DFT results

With DFT (r2SCAN), we obtain for In₃Ga₃PSb₅ in Pm, monoclinic (uniaxial strain ∥ [001]: +0.8%) a cell length a of 7.621 Å, a b-axis lattice constant of 4.401 Å, a cell length c of 10.90 Å, a density of 5.419 g cm⁻³, a mean distance to the closest neighbouring atom of 2.631 Å and a shortest Ga nearest-neighbour distance of 2.620 Å.
Calculations on D03-ordered triiron aluminide (+1.5% strain along [110], no Poisson relaxation) with PBEsol+SOC yield a density of electronic states g(E) within roughly 0.2 eV on either side of the Fermi level of 0.884 states/eV per atom, a largest on-site spin moment of 2.332 Bohr magnetons and a maximum absolute local orbital moment of 0.064 Bohr magnetons. Measurements on unstrained Fe3Al (D03, Fm-3m) find an ordered moment of 1.46 μB (for Fe, Fe1 site).
With G0W0+BSE, we obtain for Cs₂NaFeF₆ in Fm3̄m, cubic a binding energy of the lowest Q = 0 exciton of 3.488 eV, an energy of the first bright exciton of 5.155 eV and a refractive index at λ = 589 nm from the Bethe–Salpeter equation of 1.496.
Calculations on niobium monosulfide in P6̄m2, hexagonal (+2.25% biaxial (0001) strain at constant perpendicular cell length) with DFT (r2SCAN) yield a density of electronic states g(E) within roughly 0.2 eV on either side of the Fermi level of 0.655 states/eV per atom, an average electron speed at the Fermi level of 5.349 10⁵ m/s, a strain energy of 19.43 meV/atom and an average in-plane stress (σxx + σyy)/2 (tensile > 0) of 8.282 GPa.